DFT results

Crystal & Case & Method & Remark & Electron affinity (EA) based on the bulk conduction band edge, averaged over the top and bottom surfaces [eV] \\
\hline
free-standing (010) slab of monoclinic (P21/c) HfO2 with 4 cation layers & unpassivated & HSE06 on r2SCAN+rVV10 geometries & not checked against measurements; it may have no barrier to the lower form; only metastable; the k-mesh can miss a band edge & 3.21 \\